DFT results

| formula | symmetry | case | theory | remark | result |
|---|---|---|---|---|---|
| SiSn | I-4, tetragonal | substitutional arsenic impurity at the silicon site (next to 4 Si), site fraction 1/15 | HSE06 hybrid DFT | - | calculated widest gap in the density of states around E$_{F}$ 0.870 eV; calculated energy separation between the highest filled and lowest empty states 0.000 eV |
| WTa$_{3}$O$_{6}$ | R3, rhombohedral | substitutional niobium impurity at the tantalum site (site 3 of 3), site fraction 1/12 | SCAN+rVV10 | doubtful: it includes the strain energy of another functional's geometry | ΔE$_{sub}$ -1.16 eV |